the potassium molybdenum oxide K2Mo2O7 in P-1, No. 2 was studied in r2SCAN+D3 (remark: of the electrons alone, at long wavelengths), where its refractive index equals 1.79 and its refractive index anisotropy (Δn) equals 0.225. cubic In2O3 was studied in r2SCAN meta-GGA (remark: of the electrons alone, at long wavelengths), where its refractive index equals 2.08 and its refractive index anisotropy (Δn) equals 0.000. Experiment gives it a refractive index of 2.093 (cubic, at 589 nm).